PET-OMAD-S (machine-learned potential) predicts that In2CdSiAsP3 (Cm) has a speed of sound (shear waves, polycrystal) of 2.620 km s⁻¹ and a θD from the mean sound velocity of 302.8 K.
PBEsol predicts that Al3GaSb3As (Pm) has a speed of sound (shear waves, polycrystal) of 2.636 km s⁻¹ and a θD from the mean sound velocity of 289.2 K.